Formula	Symmetry	Case	Functional	Remark	Surface formation energy [J/m²]
Ca2ZnNAs (100)	P2_1/m, #11	19.0 Å thick	r2SCAN	-	0.80
Mg5Pd4Ni	P4/mmm	(101) surface, 11.8 Å film	r2SCAN	-	1.59
Sc2SiSe (11-20)	R-3m, #166	11.3 Å thick	HSE12s	doubtful: it includes the strain energy of another functional's geometry	1.37
Ti2SnN (11-20)	R3m, #160	6.1 Å thick	r2SCAN	-	1.59